r2SCAN predicts that F30 Se1 Sr7 Y6 in R$\bar{3}$, no. 148 has a shortest Y–F bond length of 2.27 Å, a shortest Sr–F bond length of 2.49 Å and a shortest Y–Se bond length of 2.95 Å.

r2SCAN predicts that Cs2 Np3 O12 Pa1 in P$\bar{1}$, no. 2 has a shortest Np–O bond length of 1.96 Å, a shortest Pa–O bond length of 2.12 Å and a shortest Cs–O bond length of 3.39 Å.

r2SCAN+rVV10 gives H2 O3 Si2 in R$\bar{3}$, no. 148 a shortest H–Si bond length of 1.46 Å and a shortest Si–O bond length of 1.62 Å.

r2SCAN+rVV10 predicts that C24H22Na2O12P4 in P-1 has a shortest H–O bond length of 1.01 Å, a shortest H–C bond length of 1.08 Å, a smallest carbon–carbon separation d$_{min}$ of 1.39 Å, a shortest P–O bond length of 1.49 Å and a shortest Na–O bond length of 2.25 Å.

r2SCAN gives Ag1 Al1 Ga1 Zr1 in Pmmm, no. 47 a shortest Ag–Al bond length of 2.87 Å and a shortest Zr–Ga bond length of 2.87 Å.

r2SCAN predicts that Ca3 La1 Zn4 in P4/mmm, no. 123 has a shortest Ca–Zn bond length of 3.17 Å and a shortest La–Zn bond length of 3.24 Å.

r2SCAN predicts that Na2VOF5 in P1 has a shortest V–O bond length of 1.60 Å, a shortest V–F bond length of 1.82 Å and a shortest Na–F bond length of 2.19 Å.

r2SCAN predicts that ordered Pd$_{3}$In$_{0.5}$Ga$_{0.5}$ in P4/mmm, no. 123 has a shortest Pd–Ga bond length of 2.72 Å, a smallest palladium–palladium separation d$_{min}$ of 2.72 Å and a shortest Pd–In bond length of 2.80 Å.

r2SCAN predicts that Sr2RhZn5 in I4mm has a shortest Rh–Zn bond length of 2.46 Å, a smallest zinc–zinc separation d$_{min}$ of 2.55 Å and a shortest Sr–Zn bond length of 3.19 Å.

r2SCAN predicts that Tl2Ti4O9 in C2/m has a shortest Ti–O bond length of 1.72 Å and a shortest Tl–O bond length of 2.71 Å.

r2SCAN+rVV10 gives C$_{12}$H$_{26}$Cl$_{4}$N$_{2}$O$_{2}$Pt in P$\bar{1}$, no. 2 a shortest N–H bond length of 1.01 Å, a shortest H–C bond length of 1.09 Å, a shortest N–C bond length of 1.29 Å, a shortest C–O bond length of 1.32 Å, a shortest N–Pt bond length of 2.02 Å and a shortest Pt–Cl bond length of 2.33 Å.

r2SCAN+U gives Br8 In2 Sn1 U1 in P$\bar{1}$, no. 2 a shortest U–Br bond length of 2.74 Å, a shortest Sn–Br bond length of 2.92 Å and a shortest In–Br bond length of 3.03 Å.

r2SCAN gives B2 Co2 N3 Y3 in I4/mmm, no. 139 a shortest B–N bond length of 1.51 Å, a shortest Co–B bond length of 2.06 Å and a shortest Y–N bond length of 2.35 Å.

r2SCAN+rVV10 predicts that PdCl5 in P-1 has a smallest chlorine–chlorine separation d$_{min}$ of 2.28 Å and a shortest Pd–Cl bond length of 2.33 Å.

r2SCAN gives Ga1 Sr4 Zn2 in R$\bar{3}$m, no. 166 a shortest Sr–Ga bond length of 3.33 Å and a shortest Sr–Zn bond length of 3.33 Å.

r2SCAN gives Cu1 Ir1 Sn2 in P$\bar{3}$m1, no. 164 a shortest Ir–Cu bond length of 2.62 Å and a shortest Ir–Sn bond length of 2.69 Å.

r2SCAN predicts that Al1 Mg1 Pt2 in P4/mmm, no. 123 has a shortest Pt–Al bond length of 2.60 Å and a shortest Mg–Pt bond length of 2.83 Å.

r2SCAN predicts that As1 Nb2 Ru2 Sb1 in Pm, no. 6 has a shortest Nb–Ru bond length of 2.53 Å, a shortest Ru–As bond length of 2.57 Å and a shortest Ru–Sb bond length of 2.63 Å.

r2SCAN predicts that LaMg2Ag in Cmcm has a shortest Mg–Ag bond length of 2.82 Å and a shortest La–Ag bond length of 3.05 Å.

r2SCAN predicts that Ca1 P3 in C2/m, no. 12 has a smallest phosphorus–phosphorus separation d$_{min}$ of 2.18 Å and a shortest Ca–P bond length of 2.98 Å.

r2SCAN predicts that Ti2Rh2SbAs in Pm has a shortest Ti–Rh bond length of 2.49 Å, a shortest Rh–As bond length of 2.53 Å and a shortest Rh–Sb bond length of 2.60 Å.

r2SCAN+rVV10 gives Cl5 K2 Sn1 Tl1 in Cmc2$_{1}$, no. 36 a shortest Sn–Cl bond length of 2.57 Å, a shortest Tl–Cl bond length of 2.86 Å and a shortest K–Cl bond length of 3.11 Å.

r2SCAN+rVV10 predicts that Cs2 Na1 Sb2 Sc1 in Ibam, no. 72 has a shortest Sc–Sb bond length of 2.88 Å, a shortest Na–Sb bond length of 3.19 Å and a shortest Cs–Na bond length of 3.92 Å.

r2SCAN gives Sb1 Sn2 Ti6 in P$\bar{6}$2m, no. 189 a shortest Ti–Sb bond length of 2.66 Å and a shortest Ti–Sn bond length of 2.73 Å.